Simulation summary

GeSi3C3Sn (P3m1), C_Si^{×} (site 1 of 3), supercell of 32 atoms by DFT-PBEsol -> avg. 1NN radial relaxation around the defect (+ outward, − inward) -0.117 Å, largest host-atom relaxation distance 0.985 Å
HfZr4Se10 (R-3m) by DFT-PBE (remark: doubtful: it includes the strain energy of another functional's geometry) -> heat of formation -1.05 eV per atom
ZrVSi2 (Pmn21), (100) surface, 5.5 Å film by DFT (LDA) -> average nearest-neighbor distance 2.438 Å, film thickness (nucleus to nucleus) 3.892 Å, minimum distance between any two atoms 2.345 Å
SnSi3CGe3 (Cm) by DFT-HSE06 -> computed maximum bandgap in the neighbourhood of the Fermi energy 0.668 eV, computed occupied-unoccupied gap 0.668 eV
NiSi (Pmmn), (001) slab, thickness t = 14.0 Å by DFT-PBEsol -> surface energy γ 2.16 J/m²
NaLiMo2O6 (R32) by DFT-PBEsol -> heat of formation -2.12 eV per atom
RhCo (P-6m2) by r2SCAN+rVV10 -> computed VBM–CBM gap 0.00 eV
Hf2TiSnO8 (Immm) by DFT-PBE -> electron effective mass 0.76 m₀